Simulation summary

rhombohedral Ca$_{2}$AsI (R$\bar{3}$m, No. 166) by r2SCAN+rVV10 -> calculated band gap 1.78 eV
1L-HfS$_{2}$/VSe$_{2}$ by r2SCAN+rVV10 -> unrelaxed work of separation 0.258 J/m², spacing 3.38 Å, work function of the contact 5.23 eV, change of vacuum level on adding the sheet 0.0570 eV
hexagonal WS$_{2}$ (0001) on top of orthorhombic GeS (100) by r2SCAN+rVV10 with HSE06 band edges -> valence offset (film less substrate) -0.296 eV, conduction offset (film less substrate) -0.481 eV
film of 1:2 ordered perovskite Ba$_{3}$MgNb$_{2}$O$_{9}$ (01$\bar{1}$1) on tetragonal AlGaAs$_{2}$ (001) [zincblende (100)], fit 3 by r2SCAN+rVV10 -> work of separation 1.19 J/m², shortest distance across 1.88 Å, interface dipole -0.640 eV
film of hexagonal CuAlO$_{2}$ (10$\bar{1}$0) on cubic GaAs (100) by r2SCAN+rVV10 -> work of separation 0.596 J/m², shortest distance across 2.03 Å, interface dipole -0.622 eV
a-ZrO$_{2}$ with an AuBe overlayer by r2SCAN (remark: a learned potential made the glass; this method failed a lab check: effective work function on HfO₂) -> effective work function 3.96 eV
film of tetragonal AlGaAs$_{2}$ (001) [zincblende (100)] on cubic BaO (100) by r2SCAN+rVV10 -> work of separation 1.18 J/m², shortest distance across 1.91 Å, interface dipole 3.12 eV
film of orthorhombic Cu$_{3}$Ge (001) on cubic TaN (100) by r2SCAN+rVV10 -> work of separation 1.83 J/m², shortest distance across 2.59 Å, contact potential 1.55 eV
film of bcc Mo (110) on cubic Cu$_{3}$TaS$_{4}$ (110) by r2SCAN+rVV10 (remark: this method failed a lab check: work of separation) -> work of separation 2.39 J/m²
Mo$_{0.75}$W$_{0.25}$Te$_{2}$/PtSSe heterobilayer by r2SCAN+rVV10 -> binding energy 15.8 meV/Å², spacing 3.68 Å, interface dipole -0.0539 eV
Fm-3m Pt(111) on R-3c TeO3(0001) by r2SCAN+rVV10 with HSE06 band edges (remark: this method failed a lab check: a barrier's change between two metals on one substrate) -> electron barrier 0.321 eV, hole barrier 2.83 eV
a-HfO$_{2}$ with a LuMo overlayer by r2SCAN with HSE06 band edges (remark: a learned potential made the glass; doubtful) -> hole barrier 4.46 eV